{"formula": "diamond cubic Si", "sg": "Fd-3m", "case": "Mg on Si's site, charge +1, spin 3/2, about Td symmetry, nucleus: Si with 3 Si at 2.33 Å and 1 Mg at 2.59 Å, 2.59 Å from the atom with the most spin, mean of 4 alike", "xc": "r2SCAN on HSE06 geometries", "remark": "a mean over unlike nuclei or directions", "spin density integrated over the atom's Voronoi cell [electrons]": 0.280}
{"formula": "low quartz (O2Si)", "case": "complex of a native oxygen interstitial and a germanium atom occupying a silicon lattice site, charge +1, spin 1/2, about C1 symmetry, nucleus: Si with 4 O at 1.60 to 1.63 Å, 4.71 Å from the atom with the most spin", "xc": "PBEsol on HSE06 geometries", "spin density integrated over the atom's Voronoi cell [electrons]": 0.001}
{"formula": "monoclinic HfO2", "sg": "P21/c, #14", "case": "complex of the oxygen vacancy and a magnesium atom occupying a hafnium lattice site, charge +1, spin 1/2, on the O site with 3 Hf at a mean 2.08 Å, about C1 symmetry, nucleus: Hf with 7 O at 2.04 to 2.26 Å, 4.62 Å from the atom with the most spin", "xc": "DD-PBE0 on HSE06 geometries", "remark": "this charge is never the stable one", "spin density integrated over the atom's Voronoi cell [electrons]": 0.002}
{"formula": "4H-CSi", "case": "complex of a boron atom occupying a carbon lattice site and a boron atom occupying a carbon lattice site, 4H polytype, charge +1, spin 1/2, on the quasi-cubic site of C and the quasi-cubic site of C, about C1 symmetry, nucleus: Si with 3 C at 1.88 to 1.89 Å and 1 B at 1.97 Å, 1.97 Å from the atom with the most spin", "xc": "DD-PBE0 on HSE06 geometries", "remark": "probably depends on the cell's size", "spin density integrated over the atom's Voronoi cell [electrons]": 0.024}
{"formula": "β-N4Si3", "case": "complex of oxygen at an interstitial site and an aluminum atom occupying a silicon lattice site, charge 0, spin 1/2, about C1 symmetry, nucleus: Si with 4 N at 1.73 to 1.74 Å, 3.29 Å from the atom with the most spin", "xc": "hybrid DFT (HSE06)", "spin density integrated over the atom's Voronoi cell [electrons]": 0.006, "N_s↑ − N_s↓ in the atom's PAW sphere [electrons]": -0.002, "p contribution to the site's PAW-sphere spin magnetisation [electrons]": -0.003, "atomic d spin population ρ_d (PAW sphere) [electrons]": 0.005}